Computed values

With detailed balance with unit sticking on rev-vdW-DF2, we obtain for the SiF4/Mo(321) adsorption system (remark: this method missed its lab check on binding energies) a base-10 logarithm of the desorption rate constant in s⁻¹ at 200 °C of 12.3, a base-10 logarithm of the desorption rate constant in s⁻¹ at 300 °C of 12.7 and a base-10 logarithm of the desorption rate constant in s⁻¹ at 400 °C of 12.9.

With detailed balance with unit sticking on r2SCAN+rVV10//rev-vdW-DF2, we obtain for W(C6H6)2 on tetragonal WSi2(112) with Si termination (remark: the same calculation in rev-vdW-DF2 missed its lab check on binding energies) a base-10 logarithm of the desorption rate constant in s⁻¹ at 200 °C of 3.4, a base-10 logarithm of the desorption rate constant in s⁻¹ at 300 °C of 5.8 and a base-10 logarithm of the desorption rate constant in s⁻¹ at 400 °C of 7.4.

Calculations on cyclo[CH(CH(CH3)2)CH2CH2CH(CH3)CH2CH2] adsorbed on Ru(0001) with detailed balance with unit sticking on optB88-vdW//rev-vdW-DF2 (remark: the same calculation in rev-vdW-DF2 missed its lab check on binding energies) yield a base-10 logarithm of the desorption rate constant in s⁻¹ at 200 °C of 3.6, a base-10 logarithm of the desorption rate constant in s⁻¹ at 300 °C of 6.0 and a base-10 logarithm of the desorption rate constant in s⁻¹ at 400 °C of 7.6.

With detailed balance with unit sticking on rev-vdW-DF2, we obtain for the CF2O/W(110) adsorption system (remark: this method missed its lab check on binding energies; some starts fell apart, so it may be short-lived) a base-10 logarithm of the desorption rate constant in s⁻¹ at 200 °C of 2.9, a base-10 logarithm of the desorption rate constant in s⁻¹ at 300 °C of 5.3 and a base-10 logarithm of the desorption rate constant in s⁻¹ at 400 °C of 6.9.

With detailed balance with unit sticking on r2SCAN+rVV10//rev-vdW-DF2, we obtain for AlH(CH3)Cl on Al/Ir-terminated IrAl(110) (remark: the same calculation in rev-vdW-DF2 missed its lab check on binding energies; a bond is so stretched that an adsorbate may be little more than its pieces) a base-10 logarithm of the desorption rate constant in s⁻¹ at 200 °C of -18.4, a base-10 logarithm of the desorption rate constant in s⁻¹ at 300 °C of -12.2 and a base-10 logarithm of the desorption rate constant in s⁻¹ at 400 °C of -7.9.

Calculations on the acetylacetonate species AlH2(acac) adsorbed on the (111) face of rhodium (acac: acetylacetonate) with detailed balance with unit sticking on r2SCAN+rVV10//rev-vdW-DF2 (remark: the same calculation in rev-vdW-DF2 missed its lab check on binding energies; some starts fell apart, so it may be short-lived; the slab's lower magnetic state isn't used) yield a base-10 logarithm of the desorption rate constant in s⁻¹ at 200 °C of -16.7, a base-10 logarithm of the desorption rate constant in s⁻¹ at 300 °C of -10.4 and a base-10 logarithm of the desorption rate constant in s⁻¹ at 400 °C of -6.1.

With detailed balance with unit sticking on rev-vdW-DF2, we obtain for AlH(CH3)I on the Al-terminated (110) surface of Al3Ta (remark: this method missed its lab check on binding energies) a base-10 logarithm of the desorption rate constant in s⁻¹ at 200 °C of -4.2, a base-10 logarithm of the desorption rate constant in s⁻¹ at 300 °C of -0.4 and a base-10 logarithm of the desorption rate constant in s⁻¹ at 400 °C of 2.2.

Calculations on MoCl5 adsorbed on Si-terminated tetragonal MoSi2(112) with detailed balance with unit sticking on r2SCAN+rVV10//rev-vdW-DF2 (remark: the same calculation in rev-vdW-DF2 missed its lab check on binding energies; some starts fell apart, so it may be short-lived) yield a base-10 logarithm of the desorption rate constant in s⁻¹ at 200 °C of -20.7, a base-10 logarithm of the desorption rate constant in s⁻¹ at 300 °C of -13.9 and a base-10 logarithm of the desorption rate constant in s⁻¹ at 400 °C of -9.2.

Calculations on Ir(C2H4)2Cp adsorbed on Ir(111) with detailed balance with unit sticking on rev-vdW-DF2 (remark: this method missed its lab check on binding energies) yield a base-10 logarithm of the desorption rate constant in s⁻¹ at 200 °C of 7.5, a base-10 logarithm of the desorption rate constant in s⁻¹ at 300 °C of 9.4 and a base-10 logarithm of the desorption rate constant in s⁻¹ at 400 °C of 10.7.

With detailed balance with unit sticking on RPBE//rev-vdW-DF2, we obtain for CH3NH2 on the Al-terminated (110) surface of Al3Ti (remark: the same calculation in rev-vdW-DF2 missed its lab check on binding energies) a base-10 logarithm of the desorption rate constant in s⁻¹ at 200 °C of 11.3, a base-10 logarithm of the desorption rate constant in s⁻¹ at 300 °C of 12.1 and a base-10 logarithm of the desorption rate constant in s⁻¹ at 400 °C of 12.7.

With detailed balance with unit sticking on r2SCAN+rVV10//rev-vdW-DF2, we obtain for SiH3N(CH3)2 on Ni/Si-terminated NiSi(111) (remark: the same calculation in rev-vdW-DF2 missed its lab check on binding energies; some starts fell apart, so it may be short-lived) a base-10 logarithm of the desorption rate constant in s⁻¹ at 200 °C of 4.3, a base-10 logarithm of the desorption rate constant in s⁻¹ at 300 °C of 6.6 and a base-10 logarithm of the desorption rate constant in s⁻¹ at 400 °C of 8.3.

With detailed balance with unit sticking on r2SCAN+rVV10//rev-vdW-DF2, we obtain for SiBrCl3 adsorbed on Si-terminated C54-TiSi2(111) (remark: the same calculation in rev-vdW-DF2 missed its lab check on binding energies) a base-10 logarithm of the desorption rate constant in s⁻¹ at 200 °C of 12.7, a base-10 logarithm of the desorption rate constant in s⁻¹ at 300 °C of 13.3 and a base-10 logarithm of the desorption rate constant in s⁻¹ at 400 °C of 13.7.

Calculations on AlF3 on Al/Rh-terminated RhAl(110) with detailed balance with unit sticking on rev-vdW-DF2 (remark: this method missed its lab check on binding energies) yield a base-10 logarithm of the desorption rate constant in s⁻¹ at 200 °C of -3.9, a base-10 logarithm of the desorption rate constant in s⁻¹ at 300 °C of -0.4 and a base-10 logarithm of the desorption rate constant in s⁻¹ at 400 °C of 2.1.

With detailed balance with unit sticking on optB88-vdW//rev-vdW-DF2, we obtain for CH3NHCH2CH2N(CH3)CH3 on the Si-terminated (111) surface of CoSi2 (remark: the same calculation in rev-vdW-DF2 missed its lab check on binding energies) a base-10 logarithm of the desorption rate constant in s⁻¹ at 200 °C of 2.0, a base-10 logarithm of the desorption rate constant in s⁻¹ at 300 °C of 5.0 and a base-10 logarithm of the desorption rate constant in s⁻¹ at 400 °C of 7.1.

Calculations on CH2CCHCCH on Al/Co-terminated CoAl(110) with detailed balance with unit sticking on RPBE//rev-vdW-DF2 (remark: the same calculation in rev-vdW-DF2 missed its lab check on binding energies) yield a base-10 logarithm of the desorption rate constant in s⁻¹ at 200 °C of -11.8, a base-10 logarithm of the desorption rate constant in s⁻¹ at 300 °C of -6.3 and a base-10 logarithm of the desorption rate constant in s⁻¹ at 400 °C of -2.4.

With detailed balance with unit sticking on optB88-vdW//rev-vdW-DF2, we obtain for adsorbed cyclo-CH2CH2CH2CH2CH2 on the (0001) surface of cobalt (remark: the same calculation in rev-vdW-DF2 missed its lab check on binding energies) a base-10 logarithm of the desorption rate constant in s⁻¹ at 200 °C of 9.5, a base-10 logarithm of the desorption rate constant in s⁻¹ at 300 °C of 10.5 and a base-10 logarithm of the desorption rate constant in s⁻¹ at 400 °C of 11.2.